Simulation summary

Formula, Case, Functional, Remark, Result
α-quartz SiO2(10-10) with 7.6 vicinal silanols per nm², "band of the O-H stretch of hydrogen-bonded OH bonded to Si (3 modes per cell) at the reacting site before the step O-H* + HfCl4 → O-HfCl3* + HCl, 1.3 nm² cell", r²SCAN+rVV10, -, average bond length for the stretching mode 0.981 Å; Cartesian IFC between the bonded atoms in the bond direction 40.5 eV/Å²; H···O hydrogen bond distance 1.74 Å
hydroxyl-terminated monoclinic HfO2(-111) with 2.3 terminal and 2.3 bridged OH per nm², "band of the antisymmetric Mo-O stretch of O bonded to Hf and Mo (2 modes per cell) at the reacting site before the step O-H* + O-MoO2Cl* → (O)2MoO2* + HCl (earlier: MoO2Cl2 binds at O-H and loses Cl as HCl), A_cell = 1.3 nm²", PBEsol, "other bonds also changed, which the equation doesn't show", average bond length for the stretching mode 1.777 Å
OH-terminated amorphous InGaZnO4 (6.9 OH nm⁻²), "band of the symmetric C-H stretch of CH3 bonded to Si (3 modes per cell) at the reacting site after the step O-H* + SiMe3(NMe2) → O-SiMe3* + HNMe2, A_cell = 1.2 nm²", r²SCAN+rVV10, "one small patch, and a learned potential made the glass; the product may have lower forms", average bond length for the stretching mode 1.096 Å; Cartesian IFC between the bonded atoms in the bond direction 29.7 eV/Å²
adsorbate-free Si(001)-(2x1), "band of the antisymmetric Si-Cl stretch of Cl bonded to Si (one mode per cell) at the reacting site after the step SiCl2(g) → SiCl2* (at neighbouring atoms of two dimers in one row (bare Ge and bare Ge)), A_cell = 2.4 nm²", PBEsol, the product may have lower forms, average bond length for the stretching mode 2.067 Å